Calculated properties

MS2 run on Tl2HF, sheet (remark: doubtful: the cell and its end members may not have kept one structure) finished: mixing energy relative to isostructural TlF and TlH sheets = 10.43 meV per atom
MS2 run on Tl4H3F, two-dimensional crystal (remark: doubtful: the cell and its end members may not have kept one structure) finished: mixing energy relative to isostructural TlF and TlH sheets = 3.888 meV per atom